DFT results

Na substituting for Zr (site 2 of 2) in Zr3Ta2C5 [C2/m] (1 in 9) was studied in r2SCAN+SOC, where its density of states within about 0.4 eV of the Fermi energy equals 0.189 states/eV per atom.
P substituting for S in WS2 [P63/mmc] (1 in 16) was studied in DFT-PBE (remark: doubtful: it includes the strain energy of another functional's geometry), where its substitution energy equals 1.72 eV.
Co₈Mo₃Nb [P-4m2] was studied in DFT-r2SCAN (remark: doubtful: it includes the strain energy of another functional's geometry), where its formation energy equals 0.02 eV per atom.
La₂Mg₁₇ [R-3m] was studied in DFT-PBEsol, where its density of states within about 0.4 eV of the Fermi energy equals 0.466 states/eV per atom.
The (10-10) surface of Mg2SnZn3S3Se3 [P31m] (6.0 Å film) was studied in DFT-r2SCAN, where its CBM depth below vacuum equals 3.52 eV.
a (11-20)-oriented CuPt-ordered AlAs₂Ga surface [R3m] (thickness t = 4.1 Å) was studied in HSE06@PBE, where its E_vac − E_VBM equals 5.84 eV.
Within r2SCAN+rVV10, a Vac_{Te}× center (next to 3 Sb) in Ge₂SbScTe₅ [P3m1] (calculated in a cell of 36 atoms) is found to have an average outward breathing displacement of the defect's nearest neighbours of -0.128 Å and a largest displacement magnitude among host-lattice atoms of 0.133 Å.
Within HSE06@PBE, the (110) surface of LiAgCl2 [P4/mmm] (13.3 Å film) is found to have an E_vac − E_VBM of 5.96 eV.
Within DFT-PBE, a Sᵢ× center in tetragonal S₂Si (supercell size: 24 atoms, chemical potential limit: S-rich) is found to have a ΔEf of 1.48 eV.
The (101) surface of CoNiSi4 [P4/mmm] (6.2 Å film) was studied in MACE-MPA-0 (machine-learned potential), where its γ_surf equals 1.30 J m⁻².
a (11-20)-oriented AlN₂Y surface [R-3m] (thickness t = 6.4 Å) was studied in DFT (LDA), where its E_vac − E_VBM equals 3.56 eV.
Within DFT (LDA), Pb substituting for Ga in a sheet of InGaS2 (1 in 9) is found to have a calculated maximum gap around the Fermi energy of 0.834 eV and a calculated HOMO-LUMO gap of 0.000 eV.
C₃GeSi₆Sn₂ [P1] was studied in PET-OMat-S (machine-learned potential), where its GH equals 44.55 GPa, its VRH-averaged elastic modulus E equals 112.4 GPa and its maximum zone-centre vibrational frequency of the computational cell equals 1066 cm-1.
TlSrI3 [Cmcm] was studied in DFT-r2SCAN, where its formation energy equals -1.62 eV per atom.
Mg4S3Te [Pm] was studied in DFT-r2SCAN, where its calculated maximum gap around the Fermi energy equals 2.672 eV and its calculated HOMO-LUMO gap equals 2.672 eV.
Within MACE-MPA-0 (machine-learned potential), a Ge_{Si} center (site 2 of 2) in Ni₁₆Si₇V₆ [Fm-3m] (1/7 substitution) is found to have a substitution energy of 1.24 eV.
Within mBJ, C₆Si₅Sn [Cm] is found to have an electron effective mass m* of 0.32 m_0.
Within DFT (LDA), GaIn₄P₂Sb₃ [Cm] is found to have a cell volume per atom of 29.0 A^3/atom.
Within DFT-PBEsol, a (11-20)-oriented AlInN₄Y₂ surface [P3m1] (thickness t = 7.2 Å) is found to have a γ_surf of 1.06 J m⁻².
Within DFT-PBEsol, a (100)-oriented NbO₄Ti surface [I-4m2] (thickness t = 7.8 Å) is found to have a WF of 3.83 eV.
A N_{C} center (next to 3 Mo and 3 Ti) in Al₂C₂Mo₃Ti [P3m1] (1/8 substitution) was studied in DFT-PBE, where its density of states within about 0.4 eV of the Fermi energy equals 0.455 states/eV per atom.
A Si_{Ge}× center in Ge₃N₈Si₃ [P-6] (28-atom simulation cell, with respect to the elemental phases) was studied in DFT (LDA) (remark: doubtful: it includes the strain energy of another functional's geometry), where its ΔEf equals -2.16 eV.
Al₅GaN₆ [P31m] was studied in HSE06@PBE, where its calculated min. direct gap equals 4.947 eV.
a (110)-oriented monoclinic Ga₂O₃ surface (thickness t = 6.0 Å) was studied in HSE06@PBE, where its E_vac − E_VBM equals 8.62 eV.
A 2D sheet of 2H-S₂Ta (thickness of 3 layers) was studied in rVV10, where its density of states within about 0.2 eV of the Fermi energy equals 0.825 states/eV per atom.
A Sc_{Nb} center in MoNbSe₃Te [P3m1] (1/4 substitution) was studied in rev-vdW-DF2, where its substitution energy equals -0.72 eV.
a (11-20)-oriented AlGaN₂ surface [P3m1] (thickness t = 4.8 Å) was studied in SevenNet-l3i5 (machine-learned potential), where its γ_surf equals 1.95 J m⁻².
A Si_{N} center in AgNO₂ [Imm2] (1/8 substitution) was studied in DFT-r2SCAN (remark: doubtful: it includes the strain energy of another functional's geometry), where its substitution energy equals -2.98 eV.
A Vac_{Se}× center (site 3 of 4) in PtSe₈Sn₃ [P-3m1] (calculated in a cell of 36 atoms) was studied in r2SCAN+rVV10 (remark: doubtful), where its total spin magnetic moment of the cell equals 0.228 μB and its maximum local spin moment equals 0.019 μB.
A neutral Zr vacancy in ZrCl3 [P63/mcm] (24-atom cell) was studied in rev-vdW-DF2, where its density of states within about 0.4 eV of the Fermi energy equals 0.018 states/eV per atom.
The (100) surface of Ga3PAs2 [Pmn21] (5.9 Å film) was studied in PBEsol+D3(BJ), where its E_vac − E_VBM equals 5.07 eV.
Within PBEsol0, Ba₃S₅Sn [I4/mcm] is found to have a calculated maximum gap around the Fermi energy of 3.399 eV and a calculated HOMO-LUMO gap of 3.399 eV.